Simulation summary

rev-vdW-DF2 gives a 1,3-cyclohexadiene overlayer on rhodium(100) (1.82 nm² cell, chd: 1,3-cyclohexadiene) (remark: not checked against measurements; a forced packing, past saturation) an average binding energy per adsorbate at 3.3 per nm², with negative meaning bound of -1.63 eV.